Calculations on ScNiAl3 [Pnma, no. 62] with r²SCAN yield an average interband ε₂ between 800 and 2500 nm of 36.

Calculations on YMo6Se8 [R-3] with r²SCAN yield an average interband ε₂ between 800 and 2500 nm of 3.8.

With r²SCAN, we obtain for Sr2ScRh4Sb3 [P-4m2, no. 115] an average interband ε₂ between 800 and 2500 nm of 29.

With r²SCAN, we obtain for SrCu2Ga3 [Cmcm] an average interband ε₂ between 800 and 2500 nm of 31.

Calculations on TaPd5Al [P4/mmm] with r²SCAN yield an average interband ε₂ between 800 and 2500 nm of 21.

With r²SCAN, we obtain for YNiIrGe2 [P4/nmm, no. 129] an average interband ε₂ between 800 and 2500 nm of 30.

Calculations on YMnNiSi2 [I-4m2, no. 119] with r²SCAN yield an average interband ε₂ between 800 and 2500 nm of 20.

With r²SCAN, we obtain for Pd6InBi [P4/mmm, no. 123] an average interband ε₂ between 800 and 2500 nm of 47.

With r²SCAN, we obtain for LaCuGa2 [Cmcm] an average interband ε₂ between 800 and 2500 nm of 37.

Calculations on Zr2PtSi2 [C2/m, no. 12] with r²SCAN yield an average interband ε₂ between 800 and 2500 nm of 31.

Calculations on GdCo2Si2 [I4/mmm, no. 139] with r²SCAN yield an average interband ε₂ between 800 and 2500 nm of 35.

With r²SCAN, we obtain for RhIrGa4 [I41/amd, no. 141] an average interband ε₂ between 800 and 2500 nm of 26.

Calculations on Sr2CoAsN [P4/mmm] with r²SCAN yield an average interband ε₂ between 800 and 2500 nm of 4.8.

With r²SCAN, we obtain for Sc4TiRu5 [P4/mmm, no. 123] an average interband ε₂ between 800 and 2500 nm of 11.

Calculations on rock-salt ScSe [Fm-3m, no. 225] with r²SCAN yield an average interband ε₂ between 800 and 2500 nm of 2.6.

With r²SCAN, we obtain for VMoNi4 [C2/m, no. 12] an average interband ε₂ between 800 and 2500 nm of 41.

Calculations on Tm3Cu4Sn4 [C2/m, no. 12] with r²SCAN yield an average interband ε₂ between 800 and 2500 nm of 21.

With r2SCAN+rVV10, we obtain for Ba2MgAu3Sb4 [P-4m2, no. 115] an average interband ε₂ between 800 and 2500 nm of 11.

With r2SCAN+rVV10, we obtain for BiCuSe3 [C2/m] an average interband ε₂ between 800 and 2500 nm of 8.7.

With r²SCAN, we obtain for Sc5Al2Sb [I4/mcm, no. 140] an average interband ε₂ between 800 and 2500 nm of 35.

Calculations on Mo2Pd3Pt2 [C2/m, no. 12] with r²SCAN yield an average interband ε₂ between 800 and 2500 nm of 73.

With r²SCAN, we obtain for Ca3Pd7As4 [C2/m, no. 12] an average interband ε₂ between 800 and 2500 nm of 31.

With r²SCAN, we obtain for MnNi4 [Immm, no. 71] an average interband ε₂ between 800 and 2500 nm of 31.

With r²SCAN, we obtain for Ca3Cu4Ge4 [Immm, no. 71] an average interband ε₂ between 800 and 2500 nm of 24.

With r²SCAN, we obtain for Ti2VIr [P4/mmm] an average interband ε₂ between 800 and 2500 nm of 40.

Calculations on Y3IrSn [Cmcm] with r²SCAN yield an average interband ε₂ between 800 and 2500 nm of 28.

With r²SCAN, we obtain for NbV4W3 [Pmmm, no. 47] an average interband ε₂ between 800 and 2500 nm of 26.

Calculations on Ca2AgGe2 [P4/mbm, no. 127] with r²SCAN yield an average interband ε₂ between 800 and 2500 nm of 20.

Calculations on La2In3 [P4/mbm, no. 127] with r²SCAN yield an average interband ε₂ between 800 and 2500 nm of 36.

Calculations on Sc3In2 [R-3m, no. 166] with r²SCAN yield an average interband ε₂ between 800 and 2500 nm of 29.

Calculations on Y4RhSeS2 [P2/m, no. 10] with r²SCAN yield an average interband ε₂ between 800 and 2500 nm of 17.

Calculations on Sr5Ca2Sn3N2 [Cmmm, no. 65] with r²SCAN yield an average interband ε₂ between 800 and 2500 nm of 7.7.